Calculated properties

rSCAN predicts that Si₂C₃ (R3m) has an electronic DOS in a window of about ±0.2 eV centered on the Fermi energy of 0.140 states/eV per atom. LAK predicts that MnPtPdNi (Pmmm) has an electronic DOS in a window of about ±0.2 eV centered on the Fermi energy of 0.441 states/eV per atom, a mean carrier speed at the Fermi energy of 5.275 10⁵ m/s, a spin polarisation in the vicinity of the Fermi level of -25.71 % and a highest spin magnetic moment among all atomic sites of 3.926 Bohr magnetons. vdW-DF-C09 predicts that NbWS₄ (Cm) (+0.8% uniaxial strain along [001]) has an electronic DOS in a window of about ±0.2 eV centered on the Fermi energy of 0.456 states/eV per atom. PBEsol gives ZrTiSi2 (Pmc21) an electronic DOS in a window of about ±0.2 eV centered on the Fermi energy of 0.296 states/eV per atom. PBE predicts that In₂GaPAs₂ (Immm) has an electronic DOS in a window of about ±0.2 eV centered on the Fermi energy of 0.532 states/eV per atom. PBE gives Pb₃SiGe₄ (P3m1) an electronic DOS in a window of about ±0.2 eV centered on the Fermi energy of 0.122 states/eV per atom. PBEsol predicts that VPtSSe₃ (P3m1) has an electronic DOS in a window of about ±0.2 eV centered on the Fermi energy of 0.458 states/eV per atom, a spin polarisation in the vicinity of the Fermi level of 76.68 % and a highest spin magnetic moment among all atomic sites of 1.357 Bohr magnetons. WC gives Mn₂PI (P6̄m2) (remark: not the ground state) an electronic DOS in a window of about ±0.2 eV centered on the Fermi energy of 0.774 states/eV per atom, a mean carrier speed at the Fermi energy of 2.805 10⁵ m/s, a spin polarisation in the vicinity of the Fermi level of -8.30 % and a highest spin magnetic moment among all atomic sites of 3.536 Bohr magnetons. LDA gives Y3Si2Cl (P-3m1) an electronic DOS in a window of about ±0.2 eV centered on the Fermi energy of 0.340 states/eV per atom. r2SCAN predicts that Ag₂As₂S₃TeSe₂ (Cm) has an electronic DOS in a window of about ±0.2 eV centered on the Fermi energy of 0.297 states/eV per atom. PBEsol predicts that Pd₅GaAs (P4/mmm) (+1% uniaxial strain along [110]) has an electronic DOS in a window of about ±0.2 eV centered on the Fermi energy of 0.128 states/eV per atom, an E(ε) − E(0) of 0.913 meV/atom and an applied uniaxial stress (σ > 0 for tension) of 1.977 GPa. LDA (VWN) predicts that SiGa (I4̄m2) has an electronic DOS in a window of about ±0.2 eV centered on the Fermi energy of 0.461 states/eV per atom and a mean carrier speed at the Fermi energy of 11.10 10⁵ m/s.